[ωB97X-D3(BJ)] formation of GaF2 and SiH3F from GaF3 and SiH3 via gas-phase abstraction: Hirshfeld charge on the Ga in the first product = 0.60 e, Si-F distance (new bond in the second product) = 1.61 Å, Si-F Mayer bond order (new bond in the second product) = 1.06, Hirshfeld charge on the Si in the second product = 0.43 e